Calculated properties

crystal	system	method	remark	turning-point distance for a collision energy of 1 eV [Å]	turning-point distance for a collision energy of 3 eV [Å]	turning-point distance for a collision energy of 10 eV [Å]	turning-point distance for a collision energy of 30 eV [Å]	turning-point distance for a collision energy of 100 eV [Å]	turning-point distance for a collision energy of 300 eV [Å]
an isolated pair of neutral Fe and Co atoms	lowest electronic state found, head-on collision, by centre-of-mass energy	scalar-relativistic PBE0	not checked against measurements	1.684	1.557	1.344	1.127	0.907	0.707